Simulation summary

aqueous-phase [Bi(C$_{5}$H$_{7}$O$_{2}$)(H$_{2}$O)$_{6}$]2+, square antiprismatic, singlet, ligand bound by 2 carbonyl O; ligand, in any protonation state: acetylacetonate by B3LYP-D4/C-PCM with 12 explicit outer waters → mean bond length from Bi to the ligand's carbonyl O 2.358 Å, mean bond length from Bi to water 2.596 Å, number of hydrogen bonds donated to the outer waters 11, number of hydrogen bonds accepted from the outer waters 6
O vacancy in amorphous In–Ga–O with a cation ratio In:Ga of 3:1, O environment 1In + 2Ga, 3-site mean, E$_{F}$ at the conduction band edge, with respect to ½O$_{2}$ by HSE06 (remark: a learned potential made the glass; not checked against measurements; some of its traps are shallow in r2SCAN, and may ionise in a larger cell) → formation energy (charge 0) 3.46 eV